Calculated properties

Task: estimate the r²SCAN+rVV10 result for a gain peak (mostly the C-H stretch of CH bonded to two C and Ir) in the infrared difference spectrum (after less before, reacting groups only, field normal to the surface, 20 cm-1 line width) of the step O-H* + Ir(MeCp)(chd) → O-Ir(chd)* + MeCpH (chd = 1,3-cyclohexadiene) on α-cristobalite SiO2(101) with 4.9 single silanols per nm² (1.6 nm² cell) (remark: such values missed their lab check in r2SCAN+rVV10; the product may have lower forms).
Answer: harmonic wavenumber 3175 cm-1